Computed values

With r2SCAN with spin–orbit coupling, we obtain for tetragonal Li2TlVSe4 (I-42m) a spin splitting of the valence band of 1 meV, a coefficient α of the SOC-induced valence-band spin splitting of 0.10 eV Å and a spin splitting of the conduction band of 0.00 meV.